First-principles data

LDA predicts that tetragonal HfWZn₆ (P4/mmm, tetragonal) has a volume of 14 Å³/atom.
PBEsol gives orthorhombic MnNbO₄ (Cmmm, orthorhombic) (remark: not the ground state) a wavenumber of the lowest-lying optical phonon at the Brillouin zone centre (negative if imaginary) of 82.62 cm^-1.